Crystal, Space group, Case, Theory, Remark, Result
the reaction Cu(acac)2* → Cu(CH3C(O)CHC(CH2)O)(acac)* + H* on Al-terminated θ-CuAl2(001) precovered with 3.8 CH3 per nm², -, "1.83 nm² cell, acac: acetylacetonate", optB88-vdW//rev-vdW-DF2, the same calculation in rev-vdW-DF2 missed its lab check on clean surfaces' barriers; the surface itself rearranges; the search may have missed a lower arrangement of the layer; the clean surface's value is doubtful, "change in transition-state energy from the clean surface, with both energies relative to the gas -0.08 eV"
H_i in a-Ga2O3, -, "q = +1, hydroxyl site: O coordinated by Ga (1.85 Å), Ga (1.94 Å), next O 1.52 Å away from H", r2SCAN meta-GGA, a learned potential made the glass; this method's wavenumbers just missed their lab check, O-H stretching mode frequency (harmonic) 2856 cm-1; bond length d(O-H) 1.008 Å; q_Bader(H) 0.63 e
free-standing (010) slab of polar orthorhombic (Pca21) ZrO2 with 3 cation layers, -, "bulk polarization along c, pristine surfaces", r²SCAN+rVV10, not checked against measurements, "relative energy of the parent bulk polymorph, referenced to bulk monoclinic P21/c 34.8 meV per cation"
o-HfO2, Pca2_1, "tantalum-for-hafnium substitution (Ta_Hf), total spin moment of 1 μB in the -4 charge state and 0 μB in the -5 charge state", DD-r²SCAN, an unsure charge correction; the host itself traps this carrier about as well, charge-state transition level (-4/-5) referenced to the VBM 6.24 eV; charge-state transition level (-4/-5) under the CBM 0.64 eV
one K atom on free-standing monolayer h-BN with a single B vacancy whose 3 rim atoms are replaced by O, -, -, HSE06+rVV10 on r²SCAN+rVV10 geometries, the same calculation in r2SCAN+rVV10 missed its lab check, "binding energy at the most stable site, relative to the free atom (positive = bound) 0.45 eV; transition-state energy for penetration relative to the free atom 5.96 eV; most favorable site energy, adatom on the perfect sheet as reference -0.26 eV; energy of the penetration transition state referenced to the adatom on the pristine sheet 6.15 eV"
Si DB with Si_2O backbonding near the interface of HfO2/SiO2/Si(001), -, "0.6 Å into the Si from interface 1, the upper (001) face of Si against SiO2, total charge 0, reaction: Si-H + HCl → Si-Cl + H2", RPBE + transition-state theory with a kT/h prefactor, one path at one site in one model; the products have a lower arrangement; not checked against measurements, "log10 k_r (s⁻¹, ZPE-corrected, T = 125 °C) -10.4; log10 k_r (s⁻¹, ZPE-corrected, T = 400 °C) -0.6"
gaseous LaMe2⁺, -, cation of: dimethyllanthanum, ωB97M-V//ωB97X-D3(BJ), -, spin multiplicity of the ground state 1
a-In-Zn-O (cation ratio In:Zn = 1:3), -, "O atom (neighbours Zn at 1.94 Å (which has 3 O), Zn at 2.06 Å (4 O), In at 2.11 Å (5 O), In at 2.22 Å (5 O); 2.9 Å from the defect) at an O vacancy (charge +1; the missing O was bonded to 1 In and 3 Zn; nearest metals Zn at 1.9 Å, Zn at 2.0 Å, Zn at 2.4 Å, In at 2.6 Å and Zn at 3.1 Å)", HSE06 on r²SCAN geometries, not checked against measurements; a learned potential made the glass; it may ionize in a larger cell; this form is never the stable one in HSE06, ¹⁷O isotropic hyperfine coupling constant -52.0 MHz; principal value of A(¹⁷O) with the smallest magnitude -46.3 MHz; intermediate-magnitude principal value of the ¹⁷O hyperfine tensor -46.3 MHz; largest-magnitude principal value of the ¹⁷O hyperfine tensor -63.3 MHz